Calculated properties

When La2Pd2PNO2 [No. 99] is calculated with GGA-PBEsol, the D(E) averaged from about 0.2 eV below to about 0.2 eV above EF is 0.291 states/eV per atom. We ran r²SCAN on Sr2PdZn [No. 160] and found that its D(E) averaged from about 0.2 eV below to about 0.2 eV above EF is 0.574 states/eV per atom and its ⟨vF⟩ is 5.355 10⁵ m/s. When Ca2Ag3Au [No. 166] is calculated with HSE, the D(E) averaged from about 0.2 eV below to about 0.2 eV above EF is 0.468 states/eV per atom. When Ag5Si [No. 189] is calculated with HSE, the D(E) averaged from about 0.2 eV below to about 0.2 eV above EF is 0.279 states/eV per atom.